Formula	System	Theory	Remark	Result
rutile GeO2	stress-free, space group P42/mnm, the ideal rutile cell's axes a ≤ b, single domain at 0 K and fixed strain	GGA-PBEsol	the same calculation in r2SCAN+rVV10 missed its lab check	total (electronic + ionic) dielectric constant along a 15.8; static ε_r along b 15.8; static permittivity parallel to the c axis 11.1
gas-phase reaction Ru(CO)4(PEt3) → Ru(CO)3(PEt3) + CO	-	a collision-limit estimate on ωB97M-V//PBE0-D3(BJ)	not checked against measurements	log10(k∞,max/s⁻¹) at 200 °C 3.0; log10(k∞,max/s⁻¹) at 300 °C 5.6; log10(k∞,max/s⁻¹) at 400 °C 7.5
solid Sn(dmae)2	molecular crystal, space group Aea2, 2 formula units per primitive cell	rev-vdW-DF2	this method missed its lab check on differences between like compounds; melting and decomposition are ignored; this method overstates metal-organics' vapor pressures, on average over tenfold; this functional's sublimation energies depend on the pseudopotentials	vapour pressure at 25 °C expressed as log₁₀(p/Pa) -1.1; vapour pressure at 50 °C expressed as log₁₀(p/Pa) 0.1; vapour pressure at 100 °C expressed as log₁₀(p/Pa) 2.1; vapour pressure at 150 °C expressed as log₁₀(p/Pa) 3.6; solid–vapour equilibrium temperature at 1 Torr 373 K
a regular Si-Si bond with added F near the interface of Si4O5N2 on Si(001)	1.0 Å into the Si from interface 1	HSE	one site in one model	total spin moment in charge state +1 0.00 Bohr magnetons; shortest bond length of the F atom, to Si, charge state +1 1.655 angstrom; atomic charge of F in the intrinsic atomic orbital basis, charge state +1 -0.51 e
single Co adatom on Co(0001) under 1.5% biaxial tensile strain	-	RPBE	-	shortest distance to an Co atom at the transition state of the lowest-barrier hop 2.23 angstrom; height above the topmost atom of the clean surface at the saddle point of the lowest-barrier hop 1.73 angstrom; Bader charge at the transition state for the most favourable hop 0.04 e; absolute Hirshfeld spin moment of the adatom at the saddle point of the easiest hop 2.18 Bohr magnetons
Fe interstitial inside the layer of free-standing monolayer 2H-MoS2	-	HSE	a further charge may be stable	highest thermodynamically stable charge state 1 e; smallest stable q (signed) 0.00 e
single-layer InSe on top of polar single-layer α-In2Se3	1×1 InSe on the octahedral side of a 1×1 polar layer, the latter strained to match with its dipole pointing away from the interface	HSE06-D3(BJ) on r²SCAN+rVV10 geometries	not checked against measurements	V(top vacuum) − V(bottom vacuum) -1.342 V
B-doped layered hexagonal Al0.67Sc0.33N (16.7% of cation sites, layers held flat)	film constrained in plane to the (0001) net of the wurtzite phase, equibiaxial strain -2%, alloy modeled by one Al24Sc16B8N48 SQS	DFT-LDA	not checked against measurements	energy relative to the wz film 226.3 meV per formula unit
Co(CH3NC(CH3)NCH2)(Me-amd) adsorbed on Al/Co-terminated CoAl(110)	Me-amd: N,N'-dimethylacetamidinate	rev-vdW-DF2	-	net adsorbate charge (Bader partitioning of the electron density) -1.40 e; work function change upon adsorption at one adsorbate per 1.6 nm² -1.65 eV; highest adsorbate normal-mode frequency (harmonic approximation) 3053 cm^-1
amorphous InGaZnO4 of low density (5.53 g/cm³)	Ga atom (bonded to 4 O; 2.70 Å from the defect) at interstitial H (charge -1; as a hydroxyl; nearest metals Zn at 2.5 Å, Zn at 2.5 Å, In at 2.6 Å, Ga at 2.7 Å and Ga at 2.9 Å)	r²SCAN	not checked against measurements; a learned potential made the glass; metals trap two of the electrons, and in HSE06 such forms are almost never as stable as charge +1; without the cell's charged background, about 0.2 eV higher per unit of positive charge; with the core hole its sign may differ	initial-state Ga 1s core-level shift (CLS) from the mean Ga binding energy in the defect-free film 0.21 eV; initial-state Ga 1s core-level binding energy shift relative to the same atom in the defect-free structure 0.22 eV
wurtzite AlN	O replacing N (O_N), charge 0, spin 1/2, about Cs symmetry, nucleus: Al with 4 N at 1.87 to 1.90 Å, 3.12 Å from the atom with the most spin, mean of 2 alike	PBEsol on HSE06 geometries	this charge is never the stable one; the isotropic part lacks core polarization	²⁷Al Fermi contact coupling A_iso 35.1 MHz; axial hyperfine coupling constant b of ²⁷Al with A∥ = a + 2b 1.24 MHz
gas-phase reaction AlHEt2 → AlEt2 + H	-	a collision-limit estimate on r²SCAN-D4//PBE0-D3(BJ)	not checked against measurements	log10(k∞,max/s⁻¹) at 200 °C -21.1; log10(k∞,max/s⁻¹) at 300 °C -14.6; log10(k∞,max/s⁻¹) at 400 °C -10.0
reaction AsH(OH)(g) + e⁻ → As(OH)(g) + H⁻(g)	-	ωB97M-V//ωB97X-D3(BJ)	not checked against measurements	thermochemical threshold at 0 K 2.05 eV
single Li interstitial in amorphous SiOₓ, x = 1.5	E_F − E_VBM = E_g/2	r²SCAN+rVV10 on r²SCAN geometries	not checked against measurements; the glass is a bond-switching model	preferred charge state 1 e
B at the Ru(0001)/TiN(111) coincidence interface with N-terminated TiN	1 solute per 1.01 nm², 16:13 surface unit cell match, twist angle 13.9°, TiN strain 0.3% and 0.3%	r²SCAN	not checked against measurements; an idealized interface, with no sites tried inside the TiN	fracture-surface segregation energy of an interstitial solute relative to bulk Ru, solute on the TiN side (negative if bound) -2.74 eV
Ge dangling bond (backed by three Si) with added H near the interface of SiO2 on relaxed Si0.75Ge0.25(001)	within Si0.75Ge0.25, 0.6 Å from interface no. 2	HSE	one site in one model; a lower structure may be missing; this method missed its lab check	energy change upon passivation, with atoms supplied by or released as H2 molecules and the Fermi energy at the center of the Si0.75Ge0.25 bandgap (negative when exothermic) -0.88 eV
reaction vtms* → Si(CH3)3* + CH2CH* on Al-terminated θ-CuAl2(001)	vtms: vinyltrimethylsilane, SiC5H12	harmonic transition-state theory on RPBE//rev-vdW-DF2	-	log10(k_f/s⁻¹) at 200 °C -1.7; log10(k_f/s⁻¹) at 300 °C 0.7; log10(k_f/s⁻¹) at 400 °C 2.4; lg(k_rev/s⁻¹) at 300 °C, site-normalised, unit coverages -0.5; log10 of the probability of reaction per surface impingement from the gas at 300 °C -13.1
the reaction MoO2Br2* → MoO2Br* + Br* on Si-terminated tetragonal MoSi2(112) precovered with 12.1 O per nm²	1.24 nm² cell	optB88-vdW//rev-vdW-DF2	the same calculation in rev-vdW-DF2 missed its lab check on clean surfaces' barriers; the surface itself rearranges; the layer rearranges into a higher form than its reference, and a lower one may exist; it may split as it lands; the layer has a lower arrangement that the search missed; may include a further rebuilding of the surface	forward barrier E_a,fwd, referenced to the adsorbed reactant 2.16 eV
C + Ca system (two neutral atoms in free space)	different orbitals for different spins, lowest state found	scalar-relativistic MP2	unlike r2SCAN's	N↑ − N↓ at 0.15 Å separation 2; N↑ − N↓ at 1.8 Å separation 4
Ge-doped InGaZnO4 (R3m, 11.1% of Zn sites substituted, 1.4×10²¹ cm⁻³)	crystal with Ga and Zn in separate layers, periodic array of neutral dopants, at the undoped r2SCAN lattice, site symmetry m	r²SCAN	not checked against measurements; the cell's shape limits the site symmetry	⟨d_NN⟩ around Ge 1.811 angstrom; minimum nearest-neighbor bond length d_min of Ge 1.809 angstrom; longest bond distance from Ge to its first coordination shell 1.817 angstrom; Ge off-centering distance 0.01 angstrom; average nearest-neighbor distance of the replaced atom in the undoped crystal 1.987 angstrom
gas-phase reaction NbF5(C2H4) → NbF5 + C2H4	-	PBE0-D3(BJ)	not checked against measurements	bond dissociation enthalpy (BDE) at 298 K 31.4 kJ/mol; entropy change of the reaction at 298 K and 1 bar 137 J/(mol K)
amorphous In-Ga-Zn oxide (In:Ga:Zn = 4:2:3)	Zn atom (bonded to 5 O at 1.94 to 2.20 Å), defect-free, quenched sample 5	r²SCAN with semicore states	such values missed their lab check; a learned potential made the glass	⁶⁷Zn NMR quadrupolar coupling parameter C_Q -21.6 MHz
Ca-Zr co-doped wurtzite AlN with 8.33% Ca and 8.33% Zr on the cation sites	(0001) film, biaxial strain ε = 0%, one Al40Ca4Zr4N48 quasirandom cell, no domain walls	DFT-LDA	the same calculation in r2SCAN+rVV10 missed its lab check	clamped-film piezoelectric coefficient d33,f along the film normal 7.06 pm/V
the aqueous cleavage of the Si-H bond of Si(GeH3)F2-H (a cluster model of SiGe) by OH⁻	3 further explicit waters, etchant at 1 mol/L, an alternative to the lowest path found, associative path	ωB97M-V/SMD//B3LYP-D4	this method missed its lab check; rough, as a constrained structure stands in for a saddle	ΔG‡(25 °C, largest rise from reactants or any earlier minimum) 88.0 kJ/mol